DFT results

Formula & Case & Method & Remark & E_sol vs. SrO (rock salt, consumed) and HfO2 (monoclinic, released) [eV per Sr] \\
\hline
unsupported (101) nanosheet comprising 6 cationic layers of t-Hf0.5Zr0.5O2 (P42/nmc) & indexed on a 3.6 × 3.6 × 5.2 Å cell, Hf and Zr in alternate planes, with 2 H2O taken up on each face, doped with 1 Sr for Hf and 1 O vacancy per 45 Å² cell, dopants in the second cation layer at the face with the higher vacuum level before doping & one-shot HSE06 on r2SCAN+rVV10 orbitals and geometries & not checked against measurements; includes a lasting rearrangement of the host & -0.505 \\